Relaxed structures from a DFT study of Si on As's site at the perfect screw dislocation in GaAs (F-43m)

They can include metastable forms and reference structures, such as a clean host or a free molecule. Learned potentials proposed many of the starting structures, and made any amorphous part.

The defect in the dipole's cell (As287Ga288Si, charge -1), relaxed in r2SCAN:
576
Lattice="21.2493 -19.6576 2.0034 20.655 19.6576 -2.0062 0 0 16.0337" pbc="T T T"
Ga 30.107 10.232 -0.971
As 27.776 9.465 -0.755
Ga 13.841 6.89 -0.675
As 13.845 9.342 -0.744
As 25.468 6.179 -0.562
Ga 16.157 10.18 -0.595
Ga 23.126 10.261 -0.567
As 16.154 12.634 -0.56
Ga 25.43 13.559 -0.593
As 18.513 6.123 -0.503
Ga 20.824 6.964 -0.486
As 20.812 9.42 -0.528
As 23.115 12.718 -0.506
Ga 18.462 13.477 -0.472
Ga 18.543 3.671 -0.359
As 18.439 15.93 -0.326
Ga 20.737 16.784 -0.296
Ga 40.726 0.4 0.024
As 20.662 19.233 -0.032
Ga 5.788 0.484 0.111
Ga 30.022 0.498 0.226
As 25.702 -3.656 0.384
Ga 14.122 -2.954 0.382
Ga 28.019 -2.804 0.45
As 5.687 2.924 0.384
Ga 35.965 3.609 0.437
As 33.675 2.726 0.618
Ga 8.003 3.699 0.619
As 11.853 -3.881 0.693
As 8.009 6.164 0.732
As 30.405 -6.941 0.833
Ga 11.811 -6.297 0.773
Ga 31.288 6.954 0.908
As 10.337 9.404 0.982
As 31.291 9.414 0.985
As 9.46 -6.969 1.12
Ga 10.33 6.944 1.062
Ga 32.716 -6.139 1.203
As 28.941 6.255 1.22
Ga 12.669 10.175 1.213
As 32.699 -3.669 1.284
As 12.728 2.785 1.331
Ga 28.958 3.83 1.296
Ga 26.618 10.279 1.293
As 15.019 6.091 1.376
As 17.326 9.378 1.427
As 24.298 9.454 1.421
As 26.617 12.742 1.364
Ga 14.981 13.453 1.43
Ga 7.04 -2.766 1.528
Ga 15.032 3.634 1.522
As 21.993 6.155 1.526
Ga 17.334 6.923 1.477
Ga 24.306 6.996 1.45
Ga 19.639 10.218 1.477
As 19.626 12.672 1.527
Ga 21.935 13.515 1.523
As 4.739 -3.639 1.585
Ga 35.021 -2.916 1.583
As 26.665 2.906 1.582
As 10.712 -0.567 1.659
As 19.713 2.85 1.682
Ga 22.017 3.698 1.668
As 21.899 15.967 1.68
As 34.881 -0.468 1.876
Ga 12.946 0.37 1.918
Ga 26.601 0.436 1.911
As 17.503 -0.453 2.024
As 24.332 -0.397 1.988
Ga 2.282 0.439 2.004
Ga 19.797 0.403 1.97
Ga 37.202 0.371 1.999
As 6.957 -0.331 2.095
As 20.005 -16.807 2.293
Ga 22.306 -15.953 2.308
As 22.197 -3.692 2.286
Ga 17.571 -2.904 2.274
Ga 24.5 -2.837 2.322
As 22.283 -13.498 2.444
As 19.921 -6.988 2.442
Ga 22.232 -6.144 2.444
As 15.269 -3.751 2.403
As 37.166 2.814 2.387
Ga 4.532 3.733 2.406
Ga 17.622 -12.743 2.493
Ga 24.594 -12.66 2.516
As 17.619 -10.284 2.544
As 24.593 -10.202 2.546
Ga 19.932 -9.444 2.492
Ga 15.279 -6.205 2.539
As 15.31 -13.582 2.594
As 26.912 -6.902 2.602
As 29.27 -3.621 2.601
Ga 10.611 -2.913 2.612
Ga 26.907 -9.356 2.677
As 9.176 3.015 2.721
Ga 32.481 3.635 2.732
Ga 12.965 -9.477 2.761
As 12.969 -7.026 2.774
Ga 29.244 -6.087 2.778
Ga 30.03 0.598 2.828
As 32.475 6.103 2.841
Ga 30.112 10.248 3.041
Ga 9.076 0.61 3.067
As 11.524 6.11 3.136
As 33.922 -7.035 3.201
Ga 8.289 -6.1 3.188
As 30.133 3 3.248
Ga 11.525 3.643 3.229
Ga 31.575 -2.907 3.346
Ga 13.843 6.919 3.338
Ga 27.784 7.011 3.278
As 13.834 9.378 3.27
As 27.783 9.467 3.272
As 8.315 -3.628 3.361
As 25.468 6.188 3.45
Ga 16.154 10.191 3.413
Ga 23.124 10.252 3.442
As 16.145 12.646 3.448
Ga 25.427 13.549 3.408
As 18.506 6.112 3.505
Ga 20.819 6.956 3.521
As 20.81 9.412 3.479
As 23.114 12.708 3.499
Ga 18.455 13.485 3.538
As 36.22 -3.751 3.564
Ga 3.543 -2.833 3.648
As 16.219 2.81 3.586
Ga 25.492 3.731 3.567
Ga 38.518 -2.904 3.695
As 23.186 2.888 3.691
Ga 18.532 3.656 3.651
As 18.426 15.94 3.686
Ga 20.725 16.791 3.718
As 38.452 -0.452 3.941
As 27.921 -0.325 3.881
As 3.386 -0.393 3.99
As 20.956 -0.424 4
Ga 16.265 0.371 3.967
Ga 23.234 0.438 3.973
Ga 33.893 0.357 4.037
Ga 40.743 0.401 4
As 20.635 19.24 3.993
As 13.936 -0.482 4.069
Ga 5.653 0.441 4.075
As 23.479 -16.77 4.287
Ga 18.82 -16.001 4.329
As 18.737 -3.727 4.293
Ga 21.038 -2.873 4.262
As 31.651 -0.561 4.291
Ga 18.761 -6.18 4.44
As 25.694 -3.637 4.388
Ga 14.078 -2.926 4.389
Ga 27.998 -2.76 4.437
As 5.709 2.909 4.394
As 18.799 -13.543 4.475
As 25.761 -13.471 4.527
Ga 21.11 -12.698 4.458
As 21.104 -10.24 4.498
Ga 23.419 -9.398 4.533
As 16.452 -7.021 4.529
As 23.411 -6.94 4.473
Ga 35.976 3.626 4.456
Ga 14.142 -12.763 4.643
Ga 16.456 -9.476 4.565
Ga 25.728 -6.095 4.561
As 33.675 2.777 4.641
Ga 28.075 -12.65 4.698
As 14.145 -10.31 4.714
As 28.077 -10.198 4.704
As 11.744 -3.661 4.679
Ga 7.997 3.836 4.679
As 30.413 -6.963 4.849
Ga 11.759 -6.147 4.774
As 7.988 6.258 4.756
Ga 30.404 -9.416 4.933
Ga 31.282 6.936 4.908
As 10.34 9.416 4.992
As 31.287 9.4 4.987
As 9.451 -6.945 5.137
Ga 10.334 6.959 5.069
Ga 32.766 -6.291 5.199
As 28.962 6.159 5.238
As 32.804 -3.878 5.277
Ga 28.966 3.688 5.344
Ga 12.667 10.188 5.254
Ga 26.605 10.29 5.3
As 12.721 2.735 5.369
As 15.015 6.071 5.38
As 17.326 9.374 5.43
As 24.293 9.449 5.432
As 26.6 12.742 5.376
Ga 7.061 -2.809 5.501
Ga 15.03 3.608 5.537
As 21.988 6.156 5.535
Ga 17.33 6.916 5.484
Ga 24.3 6.991 5.461
Ga 19.64 10.216 5.482
As 19.632 12.673 5.529
Ga 14.981 13.448 5.452
Ga 21.943 13.519 5.527
As 4.747 -3.655 5.584
Ga 35.074 -2.955 5.588
As 26.645 2.921 5.588
Ga 9.041 0.557 5.673
As 19.711 2.85 5.688
Ga 22.016 3.702 5.672
As 21.913 15.975 5.68
As 35.132 -0.506 5.926
Ga 19.779 0.4 5.949
Ga 26.747 0.478 5.861
As 17.497 -0.461 5.972
As 6.833 -0.388 6.025
As 24.438 -0.379 5.988
Ga 2.274 0.439 6.049
Ga 37.374 0.372 6.014
Ga 12.851 0.33 6.132
As 20.006 -16.809 6.296
Ga 22.306 -15.96 6.31
As 22.211 -3.681 6.302
Ga 17.561 -2.909 6.269
Ga 24.516 -2.822 6.339
As 15.261 -3.761 6.384
As 37.192 2.808 6.389
Ga 4.529 3.731 6.388
As 22.286 -13.504 6.451
Ga 17.626 -12.736 6.504
Ga 24.596 -12.661 6.526
Ga 19.935 -9.438 6.503
As 19.928 -6.981 6.455
Ga 15.276 -6.215 6.534
Ga 22.24 -6.137 6.456
As 15.313 -13.571 6.613
As 17.622 -10.278 6.557
As 24.589 -10.207 6.553
As 26.902 -6.925 6.605
As 29.226 -3.647 6.584
Ga 12.959 -9.483 6.735
Ga 26.908 -9.381 6.679
As 12.958 -7.027 6.721
As 9.17 2.871 6.653
Ga 29.223 -6.102 6.778
Ga 10.609 -3.014 6.826
Ga 32.432 3.633 6.783
As 31.644 -0.585 6.897
As 32.458 6.101 6.852
Ga 30.107 10.232 7.047
As 10.696 -0.589 7.083
As 11.508 6.103 7.138
Ga 8.268 -6.107 7.21
Ga 31.567 -3.008 7.165
Ga 11.48 3.642 7.204
As 33.913 -7.018 7.271
As 30.122 2.862 7.332
Ga 13.841 6.889 7.341
Ga 27.776 7.016 7.25
As 13.846 9.341 7.271
As 27.776 9.465 7.263
As 8.271 -3.649 7.402
Ga 16.158 10.178 7.421
Ga 25.43 13.559 7.425
As 18.513 6.123 7.514
As 25.468 6.18 7.455
Ga 20.824 6.964 7.532
As 20.812 9.42 7.489
Ga 23.126 10.261 7.45
As 16.156 12.632 7.456
As 23.115 12.718 7.511
Ga 18.464 13.475 7.543
As 36.214 -3.759 7.604
Ga 3.561 -2.825 7.649
As 16.243 2.816 7.602
Ga 25.489 3.723 7.602
Ga 38.511 -2.908 7.719
As 23.179 2.887 7.696
Ga 18.543 3.671 7.658
As 18.442 15.928 7.69
Ga 20.739 16.783 7.72
Ga 33.798 0.318 7.857
Ga 23.232 0.436 7.944
As 38.447 -0.461 8.016
As 3.487 -0.381 8.002
As 20.934 -0.419 7.992
As 27.789 -0.387 7.963
Ga 16.427 0.38 7.972
Ga 40.727 0.4 8.041
As 20.665 19.233 7.983
As 14.186 -0.504 8.057
Ga 5.789 0.484 8.128
As 23.472 -16.767 8.3
Ga 18.833 -15.992 8.338
As 18.722 -3.721 8.298
Ga 21.025 -2.868 8.266
Ga 30.002 0.548 8.338
Ga 18.751 -6.176 8.447
As 25.702 -3.654 8.402
Ga 14.122 -2.954 8.399
As 5.688 2.924 8.401
As 18.807 -13.539 8.482
As 25.764 -13.47 8.539
Ga 21.115 -12.697 8.463
As 21.107 -10.242 8.506
Ga 23.42 -9.401 8.543
As 16.439 -7.015 8.538
As 23.412 -6.947 8.483
Ga 28.02 -2.807 8.49
Ga 35.974 3.601 8.451
Ga 16.445 -9.474 8.575
Ga 25.728 -6.107 8.571
As 33.669 2.728 8.623
Ga 8.003 3.699 8.636
Ga 14.128 -12.752 8.656
Ga 28.071 -12.628 8.742
As 14.123 -10.286 8.723
As 28.077 -10.179 8.73
As 11.853 -3.882 8.71
As 8.009 6.164 8.749
Ga 11.81 -6.298 8.79
Ga 30.411 -9.404 8.946
As 30.405 -6.942 8.853
Ga 31.288 6.949 8.925
As 10.336 9.403 8.999
As 31.291 9.41 9.001
As 9.459 -6.969 9.137
Ga 10.33 6.943 9.079
Ga 32.712 -6.135 9.219
As 28.941 6.25 9.234
Ga 12.668 10.175 9.225
As 32.69 -3.653 9.32
As 12.728 2.785 9.348
Ga 28.958 3.825 9.31
Ga 26.617 10.28 9.309
As 15.019 6.091 9.393
As 17.326 9.378 9.444
As 24.297 9.454 9.439
As 26.616 12.742 9.381
Ga 14.982 13.451 9.444
Ga 7.04 -2.766 9.545
Ga 15.032 3.634 9.539
As 21.993 6.155 9.544
Ga 17.334 6.923 9.494
Ga 24.306 6.996 9.467
Ga 19.638 10.218 9.494
As 19.626 12.672 9.544
Ga 21.935 13.515 9.54
As 4.739 -3.638 9.602
Ga 35.027 -2.926 9.6
As 26.666 2.903 9.597
As 10.711 -0.567 9.677
As 19.713 2.85 9.699
Ga 22.017 3.698 9.685
As 21.899 15.968 9.697
As 34.884 -0.485 9.924
Ga 12.945 0.37 9.935
Ga 26.616 0.431 9.919
As 17.503 -0.453 10.041
As 24.343 -0.397 10.001
Ga 2.284 0.439 10.019
Ga 19.797 0.403 9.988
Ga 37.208 0.369 10.022
As 6.957 -0.331 10.112
As 20.005 -16.807 10.31
Ga 22.306 -15.953 10.325
As 22.197 -3.692 10.303
Ga 17.57 -2.904 10.291
Ga 24.501 -2.837 10.341
As 15.269 -3.752 10.42
As 37.163 2.811 10.408
Ga 4.532 3.732 10.423
As 22.283 -13.499 10.461
Ga 17.621 -12.747 10.51
Ga 24.594 -12.66 10.534
Ga 19.931 -9.446 10.509
As 19.921 -6.989 10.458
Ga 22.231 -6.144 10.461
As 15.306 -13.588 10.61
As 17.617 -10.287 10.56
As 24.593 -10.202 10.563
As 26.914 -6.9 10.621
Ga 15.279 -6.206 10.556
As 29.275 -3.617 10.628
Ga 10.611 -2.913 10.629
Ga 26.907 -9.355 10.695
As 9.175 3.015 10.738
Ga 12.965 -9.479 10.778
As 12.968 -7.028 10.791
Ga 29.246 -6.084 10.8
Ga 32.478 3.628 10.772
Ga 30.058 0.593 10.929
As 32.476 6.098 10.857
Ga 9.075 0.61 11.084
Ga 30.112 10.247 11.057
As 33.922 -7.036 11.213
Ga 8.289 -6.099 11.206
Ga 11.524 3.644 11.246
As 11.523 6.11 11.153
As 30.129 3.005 11.27
Ga 27.783 7.009 11.293
As 13.832 9.379 11.285
As 27.783 9.466 11.286
As 8.314 -3.628 11.379
Ga 31.576 -2.881 11.4
Ga 13.843 6.92 11.353
Ga 16.153 10.192 11.43
Ga 25.426 13.549 11.425
As 18.506 6.112 11.522
As 25.469 6.186 11.465
Ga 20.819 6.956 11.538
As 20.809 9.412 11.496
Ga 23.123 10.252 11.459
As 16.144 12.647 11.465
As 23.113 12.709 11.516
As 36.222 -3.756 11.583
As 16.219 2.81 11.603
Ga 25.495 3.729 11.585
Ga 18.454 13.485 11.554
Ga 38.519 -2.906 11.71
Ga 3.543 -2.832 11.665
As 23.188 2.887 11.707
Ga 18.532 3.656 11.668
As 18.424 15.94 11.703
Ga 20.724 16.791 11.735
As 27.919 -0.336 11.899
As 38.46 -0.455 11.958
As 3.386 -0.393 12.007
As 20.96 -0.424 12.015
Ga 16.265 0.372 11.984
Ga 23.24 0.437 11.987
Ga 40.747 0.4 12.014
As 20.635 19.24 12.01
As 13.936 -0.482 12.086
Ga 33.878 0.341 12.086
Ga 5.653 0.441 12.092
As 23.479 -16.77 12.304
Ga 18.818 -16.003 12.347
As 18.737 -3.727 12.309
Ga 21.038 -2.873 12.279
As 25.694 -3.638 12.405
Ga 14.078 -2.926 12.406
As 31.643 -0.563 12.402
As 5.709 2.909 12.411
As 18.797 -13.545 12.492
As 25.761 -13.472 12.544
Ga 21.109 -12.699 12.475
As 21.103 -10.242 12.515
As 16.452 -7.023 12.546
As 23.41 -6.942 12.49
Ga 18.76 -6.181 12.457
Ga 28.003 -2.774 12.474
Ga 35.973 3.623 12.481
Ga 16.455 -9.478 12.582
Ga 23.418 -9.399 12.55
Ga 25.726 -6.095 12.579
Ga 14.143 -12.767 12.662
Ga 28.074 -12.651 12.714
As 14.144 -10.313 12.731
As 28.076 -10.2 12.721
As 11.744 -3.662 12.696
As 33.674 2.77 12.673
Ga 7.997 3.836 12.696
Ga 11.759 -6.147 12.791
As 7.987 6.257 12.773
As 30.413 -6.965 12.867
Ga 31.284 6.935 12.928
Ga 30.402 -9.416 12.95
As 10.339 9.416 13.009
As 31.288 9.399 13.003
Ga 10.334 6.96 13.086
As 9.451 -6.946 13.154
Ga 32.768 -6.293 13.212
As 32.806 -3.89 13.304
As 28.961 6.163 13.254
Ga 12.667 10.188 13.271
Ga 26.605 10.289 13.316
As 12.721 2.736 13.386
Ga 28.965 3.696 13.377
As 15.014 6.073 13.396
As 17.324 9.375 13.447
As 24.293 9.448 13.448
As 26.6 12.741 13.392
Ga 7.06 -2.809 13.518
Ga 17.33 6.917 13.501
Ga 24.301 6.99 13.478
Ga 19.639 10.217 13.499
As 19.63 12.674 13.546
Ga 14.979 13.451 13.47
Ga 21.941 13.519 13.544
As 4.746 -3.655 13.601
Ga 35.07 -2.951 13.602
As 26.645 2.92 13.606
Ga 15.03 3.609 13.554
As 21.988 6.156 13.551
Ga 9.04 0.557 13.69
As 19.712 2.85 13.704
Ga 22.017 3.701 13.688
As 21.911 15.975 13.697
Ga 26.75 0.477 13.884
As 17.498 -0.461 13.988
As 35.14 -0.512 13.96
As 6.832 -0.388 14.042
As 24.44 -0.38 14.004
Ga 19.781 0.4 13.964
Ga 37.371 0.366 14.026
Ga 12.851 0.33 14.149
Ga 2.274 0.439 14.066
As 20.004 -16.81 14.314
Ga 22.304 -15.961 14.327
As 22.21 -3.682 14.319
Ga 17.561 -2.909 14.285
As 15.261 -3.761 14.4
Ga 24.515 -2.824 14.356
As 37.189 2.805 14.411
Ga 4.528 3.731 14.405
As 22.284 -13.505 14.467
Ga 17.624 -12.738 14.523
Ga 24.594 -12.663 14.542
Ga 19.934 -9.439 14.52
As 19.927 -6.982 14.472
Ga 22.239 -6.137 14.472
As 15.313 -13.573 14.632
As 17.622 -10.279 14.574
As 24.587 -10.209 14.57
As 26.899 -6.93 14.621
Ga 15.276 -6.215 14.551
As 29.241 -3.652 14.596
Ga 26.905 -9.384 14.696
As 12.959 -7.027 14.738
As 9.17 2.871 14.67
Ga 12.96 -9.483 14.751
Ga 29.218 -6.099 14.792
Ga 10.609 -3.014 14.843
Ga 32.426 3.633 14.822
Si 31.637 -0.587 14.907
As 32.459 6.103 14.872
As 10.696 -0.588 15.1
Ga 8.268 -6.107 15.226
Ga 31.585 -2.936 15.173
Ga 11.48 3.642 15.221
As 11.508 6.104 15.155
As 33.913 -7.022 15.286
Ga 27.776 7.017 15.269
As 8.271 -3.649 15.419
As 30.114 2.866 15.358
As 36.211 -3.757 15.621
As 16.243 2.817 15.619
Ga 25.489 3.722 15.621
Ga 38.507 -2.908 15.737
Ga 3.559 -2.825 15.666
As 23.179 2.887 15.713
Ga 33.7 0.29 15.86
As 38.449 -0.46 16.032
As 3.485 -0.381 16.02
As 20.934 -0.419 16.008
As 27.771 -0.381 15.996
Ga 16.428 0.38 15.988
Ga 23.232 0.435 15.959
As 14.187 -0.504 16.073
As 23.472 -16.767 16.317
As 18.722 -3.72 16.315
Ga 21.025 -2.869 16.282
Ga 18.827 -15.994 16.356
As 18.806 -13.539 16.5
Ga 21.114 -12.698 16.48
As 21.106 -10.243 16.523
As 23.41 -6.948 16.5
Ga 18.751 -6.176 16.464
As 25.763 -13.471 16.555
Ga 16.445 -9.473 16.592
Ga 23.419 -9.402 16.559
As 16.439 -7.015 16.555
Ga 25.725 -6.108 16.585
Ga 14.127 -12.75 16.675
As 14.124 -10.284 16.74
As 28.077 -10.18 16.746
Ga 28.07 -12.628 16.759
Ga 30.41 -9.402 16.962
